When KNaV2N4 (Pmma) (pair: K Na) is calculated with a learned potential, the minimum energy cost of exchanging two atoms (MLIP) is -0.24 eV and the ΔE of the lowest-energy competing ordering in a small cell (machine-learning potential) is -13 meV/atom.